Cd3PbSe2Te2 (space group No. 25) / PET-OMat-S (machine-learned potential) / mean atomic volume: 35.7 Å³ per atom
MgBi2O6 (magnesium bismuth oxide) (space group No. 136), Mn_Bi defect, 1 out of 8 / DFT (r2SCAN) / net spin magnetic moment per cell: 2.002 μB / largest atomic spin magnetic moment: 2.539 μB
Ge3Si8Sn3 (space group No. 1), neutral Ge_Si defect (site 2 of 8), 42-atom simulation cell, with respect to the elemental phases / DFT (PBEsol) / formation energy: -0.06 eV
Ag2Cu3In (space group Cm), (010) surface, 4.6 Å film / DFT (r2SCAN) / work function φ: 4.32 eV
MgLa2Ir4Si3 (magnesium lanthanum iridium silicide) (space group No. 21), Au_Ir defect (site 2 of 3), 1 out of 12 / DFT (r2SCAN) / substitutional energy: 1.71 eV
F3O3TeTl3 (space group No. 146), Zn_Tl defect (next to 3 F and 3 O), 1 out of 9 / DFT (LDA) (remark: doubtful: the moment doesn't fit the electron count, so bands are partly filled on this k-mesh) / net spin magnetic moment per cell: 0.880 μB / largest atomic spin magnetic moment: 0.174 μB
intermetallic Co3Cu4(11-20) surface (space group No. 160), 3.7 Å thin film / r2SCAN+rVV10 / net magnetization: 0.83 μB/atom
SnGe2 (space group C2/m) / DFT (r2SCAN) / mean atomic volume: 26.7 Å³ per atom